Simulation summary

Compound  Symmetry  Functional  Calculated VBM–CBM gap [eV]
Ti(SeO3)2  P21/c  HSE06 with spin-orbit coupling  4.03
YPt4  Imma  DFT (PBEsol)  0.00